| Formula | Symmetry | Case | Method | Remark | Result |
|---|---|---|---|---|---|
| H_i in a-In-Ga-Sn-O (In:Ga:Sn = 4:1:1) | - | - | HSE06 (relaxed in HSE06) | a learned potential made the glass; not checked against measurements; leaves out levels buried in the valence band; some of its traps are shallow in r2SCAN, and may ionise in a larger cell | standard deviation over sites of the filled Kohn-Sham defect level (charge -1, as a hydroxyl beside two trapped electrons) 0.39 eV |
| Co | P63/mmc | kink in the close-packed steps (A and B in turn) on the (0001) surface, unreconstructed, from the vicinal (-1 3 -2 18) surface with kinks 6.1 Å apart and terraces 7.7 Å wide, mean of the A and B steps, mean over the Co atoms with 6 neighbours within 2.92 Å | PBEsol | - | outward displacement from the bulk site (normal to the vicinal surface) -0.14 Å; mean change in its bond lengths from the bulk -2.8 %; centre of its occupied d states (relative to the Fermi level) -2.02 eV; atomic magnetic moment 1.87 μB |
| niobium disilicide | P6_222, #180 | vacancy-assisted copper migration, Si-site substitutional–vacancy pair, vacancy also on the Si site | RPBE on r2SCAN geometries | the same calculation in r2SCAN missed its lab check | activation energy of diffusion at a fixed vacancy concentration 0.80 eV |
| monoclinic hafnium oxide | P2_1/c, #14 | carbon replacing oxygen neighboring tungsten replacing hafnium, ground-state structure at each charge state q | r²SCAN | its two charges lie on unlike sites or axes; not checked against measurements | transition level above valence band (-1/-2) 4.25 eV; pressure coefficient of the transition level's height above the valence band (-1/-2) 16 meV/GPa; pressure coefficient of the transition level's depth below the conduction band (-1/-2) -11 meV/GPa |
| Zr substituted at the Ta position in non-crystalline Ta75Si25 | - | mean across local environments, one per site | r²SCAN | not checked against measurements; a learned potential made the glass | substitution energy (against bulk Zr and bulk Ta) 0.45 eV |
| gas-phase oxidative addition Ru(cymene) + CH3OH → RuH(cymene)(CH3O) | - | cymene: p-cymene | ωB97M-V//ωB97X-D3(BJ) (ωB97X-V for some structures) | this method missed its lab check on activation energies | activation enthalpy at 298 K (from separated reactants, triplet path) 30.6 kJ/mol |
| otherwise H-terminated Ge(001)-2×1 | - | band of the antisymmetric stretch of H bonded to B and Ge (mixed with the symmetric stretch of H bonded to B and Ge; one mode per cell) at the reacting site after the step B2H6(g) → BH3* + BH3(g) (at the two atoms of one dimer (bare Ge and bare Ge)), cell covering 2.6 square nanometres | rev-vdW-DF2 | not checked against measurements; the product may have lower forms | infrared intensity (per cell, field normal to the surface) 5.1 km/mol |
| β-Si3N4(0001) with 6.0 NH2 and 6.0 NH per nm² | - | band of the wag of NH2 bonded to Hf and Si (mixed with the twist of NH2 bonded to Hf and Si; the higher in wavenumber of 2 such; one mode per cell) at the reacting site after the step N-HfCl2(NH2)* + NH3 → N-HfCl(NH2)2* + HCl (earlier: HfCl4 binds at N-H and loses Cl as HCl, then NH3 replaces the grafted group's Cl with NH2, releasing HCl), 1.5 nm² cell | PBEsol | not checked against measurements; the product may have lower forms | infrared intensity (per cell, field normal to the surface) 20 km/mol |
| H2 on Al/Sc-terminated Al3Sc(111) with 8.6 preadsorbed Cl atoms/nm² | - | 1.16 nm² of surface per periodic cell | RPBE//rev-vdW-DF2 | the same calculation in rev-vdW-DF2 missed its lab check on clean surfaces | adsorption energy (negative if bound) 0.02 eV |
| V_As near the interface of coherently strained In0.5Al0.5As on In0.5Ga0.5As(001) | - | distance into In0.5Ga0.5As from interface 1: 3.7 Å, first coordination shell of 2 Ga and 2 In | HSE06 | one site in one model; one charge is only metastable; not converged with the cell's size; this method missed its lab check; includes rebonding | vertical level above valence band of In0.5Ga0.5As (charge 0 to -1) 1.10 eV; relaxation energy after the vertical transition (charge 0 to -1) 0.40 eV; vertical level above valence band of In0.5Ga0.5As (charge -1 to 0) 0.40 eV; relaxation energy after the vertical transition (charge -1 to 0) 0.30 eV; mass-weighted displacement ΔQ between the charge states (0/-1) 8.0 amu^½ Å |
| rhodium | Fm-3m, #225 | freestanding 1.14-nm-thick (100)-oriented thin film, thickness: 6 atomic layers, adsorbate: Cl (ordered, top side only), coverage: 6.9 atoms/nm² | RPBE on rescaled r2SCAN geometries | this method missed its lab check on elements' work functions | work function (mean of the top and bottom faces) 4.86 eV |
| aqueous Ge(OH)3-OGe(OH)3 + F⁻ reaction (Ge–O cleavage, GeO2 cluster model) | - | 1 further explicit water, etchant at 1 mol/L, associative path | r2SCAN-D4/SMD//B3LYP-D4 | this method missed its lab check; with so few waters the separated reactants lie too high, so the etchant seems too reactive | Gibbs energy of the reactant complex relative to the separated reactants (25 °C) -46.3 kJ/mol; Gibbs energy of the first transition state relative to the separated reactants (Ge-F forms, 25 °C) -35.0 kJ/mol; Gibbs energy of the intermediate relative to the separated reactants (adduct, 25 °C) -54.7 kJ/mol; Gibbs energy of the second transition state relative to the separated reactants (Ge-O breaks, 25 °C) 1.3 kJ/mol; Gibbs energy of the product complex relative to the separated reactants (25 °C) -48.1 kJ/mol |
| aqueous reaction SiH(OH)2-NHSiH3 + HF + H3O⁺ (Si–N cleavage, silicon nitride cluster model) | - | 3 extra explicit H2O, [preassociated etchant] = 1 M, associative mechanism | DLPNO-CCSD(T)/CBS//B3LYP-D4 plus ωB97M-V/SMD solvation | this method missed its lab check | Gibbs energy of the reactant complex relative to the separated reactants (25 °C) 14.6 kJ/mol |
| zinc oxide | - | sulfur replacing oxygen, charge 0, C3v symmetry, local vibrational mode: the highest of 2, 2-fold degenerate, in a phonon gap | r²SCAN | its lab check passed, but had no case like this | isotope shift of the harmonic wavenumber (³⁴S in place of ³²S at the defect's S) -7.5 cm-1 |
| germanium telluride | R3m, #160 | polar rhombohedral structure, in compression along [2-1-10], other stresses relaxed | PBEsol | not checked against measurements; in r2SCAN an instability sets in before the peak | ideal compressive strength (first peak of the true stress) 11.8 GPa; engineering compressive strain at the peak stress 15 % |
| amorphous InGaZnO4 | - | O atom (of a hydroxyl; neighbours In at 2.15 Å (which has 5 O), In at 2.20 Å (6 O); H at 0.983 Å; 0.98 Å from the defect) at an O vacancy holding two H (charge 0; as one H on metal and a hydroxyl; the missing O was bonded to 3 In; nearest metals In at 2.0 Å, In at 2.2 Å, In at 2.3 Å, Zn at 3.0 Å and In at 3.2 Å) | HSE06 on r2SCAN geometries | such values missed their lab check; a learned potential made the glass; includes a lasting rearrangement of the glass; the sign means little, as η is near 1 | quadrupole coupling C_Q of ¹⁷O 4.81 MHz; field-gradient asymmetry η 0.97 |
| GaF3(01-12) surface at its five-coordinated site | - | reaction Ga* + DME(g) → Ga(DME)* (DME = 1,2-dimethoxyethane) at a top Ga atom (originally bonded to 5 F), simulation cell with a 2.01 nm² cross-section parallel to the surface | ωB97M-V//r2SCAN+rVV10 | not checked against measurements | reaction energy of the ligand's uptake -2.12 eV |
| α-cristobalite SiO2 (101) with silanol number αOH = 4.9 nm⁻² (single silanols) | - | O atom (in C4H12NO3Si; bonded to O and Si; accepting an H bond from O) of the adsorbed product of the step O-SiH2(NEt2)* + O3 → O-SiH(NEt2)(OOOH)* (earlier: SiH2(NEt2)2 binds at O-H and loses NEt2 as HNEt2), coverage 0.61 × 10¹⁴ cm⁻² | r2SCAN ΔSCF on r2SCAN+rVV10 geometries | not checked against measurements; the product may have lower forms; less sure, as electrons probably drifted into a level that the hole pulls down | core-level O 1s binding-energy shift (relative to O bonded to O in gaseous O3) -3.00 eV; final-state (screening) part of the O 1s shift (relative to O bonded to O in gaseous O3) -1.99 eV |
| added Be atom in a-Hf41Si11N48 | - | atom relaxed after insertion at the largest voids, unweighted mean over sites | PBEsol on r2SCAN geometries | not checked against measurements; a learned potential made the glass | solution energy (against bulk Be) 0.21 eV |
| niobium diboride | P6/mmm, #191 | H bound to the Nb vacancy, H at a site neighboring 1 B | r²SCAN | the real crystal is probably full of vacancies, unlike this ideal one | vibrational energy ħω of H in the fixed host (lowest of three modes) 96 meV; vibrational energy ħω of H in the fixed host (middle of three modes) 118 meV; vibrational energy ħω of H in the fixed host (highest of three modes) 182 meV |
| rhodium aluminide | Pm-3m, #221 | vacancy-assisted gold migration, Al-site substitutional–vacancy pair, vacancy also on the Al site | PBEsol on r2SCAN geometries | not checked against measurements | solute-vacancy binding energy (positive if they attract) -0.09 eV |
| extra Co atom in low-density amorphous SiO2 | - | cell average, taking the minimum-energy configuration from each cell | HSE06 on r2SCAN geometries | not checked against measurements; the glass is a bond-switching model | transition level above valence band (+2/+1) 2.68 eV; transition level above valence band (+1/0) 5.17 eV; transition level above valence band (0/-1) 5.75 eV |
| Si_i near the SiO2/Si3N4 interface | - | 6.6 Å from interface 2 on the amorphous Si3N4 side, 4 N neighbours at q = +4, 1 H, 2 N and 1 Si neighbours at q = -2 | TASK | one site in one model; its rebonding leaves an atom further out short of a bond; the defect moves or rebonds away from this site; not converged with the cell's size; the same calculation in HSE06 missed its lab check | effective correlation energy U (charge +2) 1.95 eV; effective correlation energy U (charge +1) -0.18 eV |
| reaction Ru(EtCp)(dmpd)* → Ru(dmpd)* + (EtCp)* on Ru(0001) precovered with 7.5 CO per nm² | - | 1.59 nm² cell, dmpd: 2,4-dimethylpentadienyl | harmonic transition-state theory on optB88-vdW//rev-vdW-DF2 | the same calculation in rev-vdW-DF2 missed its lab check on clean surfaces' barriers; a lower path may have been missed; the saddle is mainly another motion than the bond's breaking; may be too fast, as any rise to the separated fragments isn't counted | log10 of the forward rate constant in s⁻¹ (200 °C) 3.9; log10 of the forward rate constant in s⁻¹ (300 °C) 5.5; log10 of the forward rate constant in s⁻¹ (400 °C) 6.6 |
| alpha-alumina | R-3c, #167 | carbon replacing oxygen neighboring germanium replacing aluminum, spin-1 center in the +1 charge state, symmetry close to C1 | PBEsol on HSE06 geometries | - | net spin on all the Al atoms 0.17 electrons; net spin on all the C atoms 1.34 electrons; net spin on all the Ge atoms 0.01 electrons; net spin on all the O atoms 0.48 electrons |
| InGaZnO4 (R3m) with Sc on 11.1% of the Zn sites (1.4×10²¹ cm⁻³) | - | crystal with Ga and Zn in separate layers, periodic array of neutral dopants, at the undoped r2SCAN lattice, no spin-orbit coupling | HSE06 on r2SCAN geometries | not checked against measurements | Fermi level above the conduction band edge (undoped host with as many electrons in rigid bands) 1.329 eV; density of states at the Fermi level (undoped host with as many electrons in rigid bands) 2e+21 per eV per cm³ |
| dissociation of adsorbed SiH3Cl into adsorbed SiH3 and Cl on the Br-covered, Si-terminated TaSi2(10-12) surface (7.9 Br nm⁻²) | - | 1.53 nm² of surface per periodic cell | RPBE//rev-vdW-DF2 | the surface itself rearranges; an adsorbed state may be short-lived; the layer has a lower arrangement that the search missed; the layer rearranges into a higher form than its reference, and a lower one may exist; may include a further rebuilding of the surface; the reactant is unbound in this method, so this means little | activation barrier from the adsorbed reactant 2.81 eV |
| the transition state of the gas-phase oxidative addition MoI4 + N2H4 → Mo(NH2)2I4 | - | triplet path, step 2 of 2 | ωB97X-D3(BJ) | - | magnitude of the imaginary frequency 984 cm-1; total Hirshfeld charge on the first reactant's atoms -0.15 e; net spin population on the first reactant's atoms 1.41 |
| non-crystalline TiSi2O6 | - | one triplet O2 molecule, at one cell's bottleneck, in a ring of 1 Ti, 7 Si and 8 O atoms, centred 1.69 Å from the nearest atom of the undisturbed glass, closest contact O to O 2.51 Å | r2SCAN+rVV10 | a learned potential made the glass; the search can miss sites where the gas takes an electron or reacts | length of the hop over the barrier 6.0 Å; largest net move of an atom of the glass in the hop over the barrier 0.7 Å; barrier of that single hop from its shallower side (at coarser settings) 0.76 eV; barrier of that single hop from its deeper side (at coarser settings) 0.90 eV |
| dimolybdenum carbide | Pbcn, #60 | vanadium replacing molybdenum | PBEsol on r2SCAN geometries | not checked against measurements | solution energy (against bulk V and bulk Mo) -0.64 eV |
| a-InGaZnO (In:Ga:Zn = 2:1:1) | - | O atom (bonded to 2 In and 2 Zn; 2.09 Å from the defect) at interstitial H (charge -1; as a hydroxyl; nearest metals Ga at 2.2 Å, Zn at 2.3 Å, In at 2.4 Å, In at 3.0 Å and In at 3.0 Å) | LAK on r2SCAN geometries | such values missed their lab check; a learned potential made the glass; it may ionize in a larger cell; metals trap two of the electrons, and in HSE06 such forms are almost never as stable as charge +1; the sign means little, as η is near 1 | quadrupole coupling C_Q of ¹⁷O 2.23 MHz |
| clean TiN(100) surface after addition of 8.4 O/nm² | - | recoil ejection of Ti from the surface, Ti launched straight out along the surface normal, 1×Ti-N + 4×Ti-O bonds, 0.25 Å under the highest atom, A = 0.71 nm², T = 0 K | r²SCAN | - | length of its Ti-N bond to the surface (before the kick) 1.92 Å; mean length of its Ti-O bonds to the surface (before the kick) 1.94 Å; Bader charge of the kicked Ti (before the kick) 2.17 e; mean Bader charge of the N bonded to it (before the kick) -1.44 e; mean Bader charge of the O bonded to it (before the kick) -1.06 e |